{"compound": "Ti substituting for Ir at the Σ3 (111)[1-10] symmetric tilt grain boundary in CsCl-type IrAl", "system": "most stable site, one solute atom per 0.62 nm²", "method": "r²SCAN", "d_min(Ti-Al) at the Ti solute [angstrom]": 2.65, "d_min(Ti-Ir) at the Ti solute [angstrom]": 2.67, "Bader partial charge of the Ti impurity atom [e]": 1.34, "atomic magnetic moment of the Ti solute, Hirshfeld partitioning [μ_B]": 0.00, "V_Voronoi of the Ti solute [Å^3]": 14.5}